Within PBE+D3(BJ), TiTaTe4 [P-3m1] (-3% uniaxial strain along [11-20]) is found to have an a-axis length of 3.655 angstrom, a lattice constant c of 13.09 angstrom, a ρ of 8.264 g/cm³, an average nearest-neighbor distance of 2.753 angstrom, a shortest center-to-vertex distance in the Te coordination polyhedron of 2.727 angstrom and a maximum first-shell Te–neighbour separation r_max of 2.791 angstrom.
Within DFT-PBE, a sheet of AuHO2 (+0.75% uniaxial strain along a shortest lattice vector) (remark: doubtful) is found to have an a-axis length of 3.104 angstrom.
rhombohedral Co1 Cu2 Ni2 [R3m] (-0.5% biaxial strain in the (0001) plane) was studied in DFT-PBE, where its a-axis length equals 2.495 angstrom, its lattice constant c equals 31.17 angstrom, its ρ equals 8.993 g/cm³, its average nearest-neighbor distance equals 2.480 angstrom, its shortest center-to-vertex distance in the Ni coordination polyhedron equals 2.458 angstrom and its maximum first-shell Ni–neighbour separation r_max equals 2.535 angstrom.
rhombohedral Li1 Na1 Nb2 O6 [R3] (at 6 GPa) was studied in DFT-PBE, where its a-axis length equals 5.292 angstrom, its lattice constant c equals 13.77 angstrom, its ρ equals 4.650 g/cm³, its average nearest-neighbor distance equals 1.947 angstrom, its shortest center-to-vertex distance in the Na coordination polyhedron equals 2.245 angstrom and its maximum first-shell Na–neighbour separation r_max equals 2.486 angstrom.
Within PBE+U, orthorhombic Li1 Mn3 Na1 O7 [Fmmm] is found to have an a-axis length of 5.629 angstrom, a cell parameter along the b axis of 11.11 angstrom and a lattice constant c of 16.09 angstrom.
Within DFT-PBE, rhombohedral Au1 Br2 Cu1 [R3m] (at 1.5 GPa) is found to have an a-axis length of 4.002 angstrom, a lattice constant c of 21.96 angstrom, a ρ of 6.874 g/cm³ and an average nearest-neighbor distance of 2.437 angstrom.
rhombohedral Bi1 O3 Ru1 [R3c] was studied in DFT-PBEsol, where its a-axis length equals 5.734 angstrom, its lattice constant c equals 12.41 angstrom, its ρ equals 10.09 g/cm³, its average nearest-neighbor distance equals 2.098 angstrom, its shortest center-to-vertex distance in the Ru coordination polyhedron equals 2.033 angstrom and its maximum first-shell Ru–neighbour separation r_max equals 2.051 angstrom.
triclinic Al2 Ga1 In1 Sb4 [P1] (Cm order with 46% unlike pairs) was studied in DFT-PBE, where its a-axis length equals 4.471 angstrom, its cell parameter along the b axis equals 7.729 angstrom, its lattice constant c equals 7.757 angstrom, its ρ equals 4.766 g/cm³ and its average nearest-neighbor distance equals 2.708 angstrom.